Simulation summary

At the r²SCAN+rVV10+SOC level, SrPdAl₃ (I4mm) shows a mean density of states in a window of roughly ±0.2 eV centred on EF of 0.410 states/eV per atom.

According to GGA-PBEsol, Nb₄Ru₅Cu (C2/m) has a mean density of states in a window of roughly ±0.2 eV centred on EF of 0.560 states/eV per atom, a modulus of rigidity (Hill average) of 83.12 GPa, a Young's modulus E in the Hill approximation of 224.2 GPa, a Poisson's ratio (Voigt–Reuss–Hill average) of 0.349, a speed of sound (longitudinal, polycrystalline) of 5.863 km s⁻¹ and a transverse sound velocity vt of the polycrystalline aggregate of 2.824 km s⁻¹.

According to SCAN, TiIrCuIn (F-43m) has a mean density of states in a window of roughly ±0.2 eV centred on EF of 0.777 states/eV per atom and an average band velocity magnitude at EF of 3.191 10⁵ m/s.

According to GGA-PBEsol, Sc₄Ir₃ (R-3m) (uniaxial strain ε = -1% along [11-20]) has a mean density of states in a window of roughly ±0.2 eV centred on EF of 0.568 states/eV per atom, an elastic strain energy of 0.757 meV atom⁻¹ and a σ (uniaxial, tension positive) of -1.359 GPa.

According to optPBE-vdW, Au₅Zn₃ (P4/mmm) has a mean density of states in a window of roughly ±0.2 eV centred on EF of 0.250 states/eV per atom.

At the optB86b-vdW level, cubic perovskite SrNbO3 (Pm-3m) (at 10 GPa) shows a mean density of states in a window of roughly ±0.2 eV centred on EF of 0.233 states/eV per atom.

At the HSE06 level, beta-ZrSi (Cmcm) (uniaxial strain ε = -1% along [001]) shows a mean density of states in a window of roughly ±0.2 eV centred on EF of 0.219 states/eV per atom, an average band velocity magnitude at EF of 5.757 10⁵ m/s, an elastic strain energy of 1.084 meV atom⁻¹ and a σ (uniaxial, tension positive) of -1.988 GPa.

According to TASK, In₂CuCrS₄ (Amm2) has a mean density of states in a window of roughly ±0.2 eV centred on EF of 0.094 states/eV per atom, a spin polarization ratio near the Fermi energy of 74.46 % and a maximum atom-resolved spin moment of 4.220 μ_B.

At the r²SCAN level, Zr₄CN (I-4m2) shows a mean density of states in a window of roughly ±0.2 eV centred on EF of 0.439 states/eV per atom.

According to r²SCAN, ordered PuSe₀.₂₅S₀.₇₅ (Pm-3m) (biaxial ε∥ = +2.4%, (001) plane) has a mean density of states in a window of roughly ±0.2 eV centred on EF of 2.008 states/eV per atom, a spin polarization ratio near the Fermi energy of 88.00 %, a maximum atom-resolved spin moment of 5.513 μ_B, an elastic strain energy of -31.09 meV atom⁻¹ and a mean in-plane stress (negative in compression) of 3.698 GPa.

According to vdW-DF3-opt1, IrTi₄Al₅ (P4/mmm) has a mean density of states in a window of roughly ±0.2 eV centred on EF of 0.808 states/eV per atom.

According to r²SCAN, Zr₂InN (P6₃/mmc) (biaxial ε∥ = -1.6%, (0001) plane) has a mean density of states in a window of roughly ±0.2 eV centred on EF of 0.384 states/eV per atom, an elastic strain energy of 7.080 meV atom⁻¹ and a mean in-plane stress (negative in compression) of -4.314 GPa.

According to GGA-PBEsol, Sn₃S (Pmm2) (biaxial ε∥ = +1%, (001) plane) (remark: doubtful: the k-mesh, or the interpolation on it, may be too coarse) has a mean density of states in a window of roughly ±0.2 eV centred on EF of 0.405 states/eV per atom and an average band velocity magnitude at EF of 7.028 10⁵ m/s.

According to GGA-PBEsol, Co3Si (P63/mmc) has a mean density of states in a window of roughly ±0.2 eV centred on EF of 1.409 states/eV per atom, a spin polarization ratio near the Fermi energy of -60.94 % and a maximum atom-resolved spin moment of 1.019 μ_B.

According to r²SCAN, AlCo2Cu4 (P1) has a mean density of states in a window of roughly ±0.2 eV centred on EF of 0.486 states/eV per atom, a spin polarization ratio near the Fermi energy of -40.14 % and a maximum atom-resolved spin moment of 1.680 μ_B.

According to rev-vdW-DF2, CuAsSe₄ (C2/m) has a mean density of states in a window of roughly ±0.2 eV centred on EF of 0.543 states/eV per atom.